Task: estimate the DFT-r2SCAN result for the (110) face of half-Heusler BiCuMg in F-43m (top layer BiCuMg, then BiCuMg).
Answer: surface relaxation Δz of the outer Mg atoms (relative to the slab center, outward positive) -0.15 Å, surface relaxation Δz of the outer Cu atoms (relative to the slab center, outward positive) -0.15 Å and surface relaxation Δz of the outer Bi atoms (relative to the slab center, outward positive) 0.17 Å

Task: estimate the DFT-r2SCAN result for the (011) face of orthorhombic Co2TiB4 in Immm (top layer half a layer of Ti, then Co).
Answer: surface relaxation Δz of the outer Ti atoms (relative to the slab center, outward positive) -0.12 Å

Q: What does r²SCAN+rVV10 give for the (10-14) face of rhombohedral GeAs2Se4 in R-3m (top layer half a layer of Ge, then Se)?
A: The surface relaxation Δz of the outer Ge atoms (relative to the slab center, outward positive) is -0.11 Å.

Task: estimate the DFT-r2SCAN result for the (011) face of orthorhombic distrontium diphosphate in Pnma (top layer Sr, then O).
Answer: surface relaxation Δz of the outer Sr atoms (relative to the slab center, outward positive) -0.45 Å

Q: What does DFT-r2SCAN give for the (001) face of orthorhombic SrSi2O5 in Cmce (top layer Sr, then 2 O)?
A: The surface relaxation Δz of the outer Sr atoms (relative to the slab center, outward positive) is -0.19 Å.

Q: What does r²SCAN+rVV10 give for the (001) face of tetragonal CdMgTe2 in P-4m2 (top layer half a layer of Cd, then Te)?
A: The surface relaxation Δz of the outer Cd atoms (relative to the slab center, outward positive) is -1.52 Å.

Task: estimate the DFT-r2SCAN result for the (001) face of monoclinic Cd2Ge2AsP3 in C2 (top layer half a layer of As, then Cd).
Answer: surface relaxation Δz of the outer As atoms (relative to the slab center, outward positive) -0.33 Å

Q: What does DFT-r2SCAN give for the (001) face of orthorhombic RhNbP in Pnma (top layer Nb, then P)?
A: The surface relaxation Δz of the outer Nb atoms (relative to the slab center, outward positive) is -0.18 Å.

Q: What does r²SCAN+rVV10 give for the (001) face of orthorhombic dirubidium pentasulfide in P212121 (top layer Rb, then S)?
A: The surface relaxation Δz of the outer Rb atoms (relative to the slab center, outward positive) is 0.00 Å.

Task: estimate the r²SCAN+rVV10 result for the (1-11) face of triclinic Sb16Se21S3 in P-1 (top layer 4 Se, then 3 Se).
Answer: surface relaxation Δz of the outer Se atoms (relative to the slab center, outward positive) -0.19 Å

Q: What does DFT-r2SCAN give for the (101) face of tetragonal europium disilicide in I41/amd (top layer Eu, then Si)?
A: The surface relaxation Δz of the outer Eu atoms (relative to the slab center, outward positive) is -0.18 Å.

Task: estimate the r²SCAN+rVV10 result for the (010) face of orthorhombic SnRb2As2 in Ibam (top layer Rb, then As).
Answer: surface relaxation Δz of the outer Rb atoms (relative to the slab center, outward positive) 0.00 Å